Calculated properties

- HCOO adsorbed on Ru(0001) precovered with 5.9 CH3 per nm², 1.02 nm² cell: rev-vdW-DF2 shortest bond from adsorbate O to surface Ru 2.13 Å, O-C bond length within the adsorbate 1.27 Å, C-H bond length within the adsorbate 1.11 Å